Calculations on intermetallic Sr2AgGa(110) (space group P4/mmm) (13.5 Å film) with HSE (remark: doubtful: it includes the strain energy of another functional's geometry) yield a surface energy σ of 0.49 J/m2.
Calculations on intermetallic TiV5(100) (space group Cmmm) (10.8 Å film) with HSE (remark: doubtful: it includes the strain energy of another functional's geometry) yield a surface energy σ of 2.48 J/m2.
With r2SCAN+D3(BJ)-ATM, we obtain for Ag2GeIn2O6(110) (space group C2/m) (9.4 Å film) a surface energy σ of 1.22 J/m2.
With r²SCAN, we obtain for intermetallic Ba3Au(11-20) (space group R-3m) (13.8 Å film) a surface energy σ of 0.42 J/m2.
Calculations on the (001) surface of CaZnO2 (space group Pnma) (16.0 Å film) with TM (remark: doubtful: it includes the strain energy of another functional's geometry) yield a surface energy σ of 1.55 J/m2.
With MACE-MPA-0 (machine-learned potential), we obtain for intermetallic Rh2Sn(001) (space group Pnma) (8.0 Å film) a surface energy σ of 1.47 J/m2.
With vdW-DF3-opt2, we obtain for intermetallic AuCu(110) (space group I41/amd) (12.0 Å film) (remark: doubtful: it includes the strain energy of another functional's geometry) a surface energy σ of 1.48 J/m2.
With HSEsol, we obtain for AsCdSbSn(010) (space group Cc) (9.0 Å film) (remark: doubtful: it includes the strain energy of another functional's geometry) a surface energy σ of 0.52 J/m2.